| compound | symmetry | system | functional | RPBE adsorption energy of OH [eV] | Cl adsorption energy (RPBE) [eV] | RPBE adsorption energy difference ΔE_Cl − ΔE_OH [eV] |
|---|---|---|---|---|---|---|
| NpAl3 | Pm-3m | (111) surface | RPBE | -1.22 | -1.73 | -0.51 |